near-interface O interstitial at Al2O3 on Al0.25Ga0.75N(0001), 5.9 Å into the Al0.25Ga0.75N from interface 1, the Ga face, (0001), of Al0.25Ga0.75N against Al2O3, bonded to 1 Al + 3 Ga at charge +2, bonded to 1 Al + 2 Ga at charge -2; HSE06 (remark: one site in one model; a metastable level; includes a wider rearrangement of the stack; the defect moves or rebonds away from this site; this method missed its lab check; includes rebonding); vertical trap level above EV of Al0.25Ga0.75N, charge state +2 → +1 2.64 eV; structural relaxation energy after vertical charging, q = +2 to q = +1 1.04 eV; vertical trap level above EV of Al0.25Ga0.75N, charge state +1 → +2 0.41 eV; structural relaxation energy after vertical charging, q = +1 to q = +2 1.18 eV; offset ΔQ of the potential energy minima in the configuration coordinate diagram, +2/+1 3.3 amu^½ Å
Ga vacancy near the interface of SiO2 on the polar faces of Al0.25Ga0.75N, 5.8 Å into the Al0.25Ga0.75N from interface 1, the metal face, (0001), of Al0.25Ga0.75N against SiO2, at a site bonded to 4 N; HSE06 (remark: one site in one model; a metastable level; the defect moves or rebonds away from this site; includes a wider rearrangement of the stack; not converged with the cell's size; an unsure charge correction; this method missed its lab check; includes rebonding); vertical trap level above EV of Al0.25Ga0.75N, charge state +3 → +2 2.33 eV; structural relaxation energy after vertical charging, q = +3 to q = +2 1.09 eV; vertical trap level above EV of Al0.25Ga0.75N, charge state +2 → +3 -0.16 eV; structural relaxation energy after vertical charging, q = +2 to q = +3 1.41 eV; offset ΔQ of the potential energy minima in the configuration coordinate diagram, +3/+2 10.3 amu^½ Å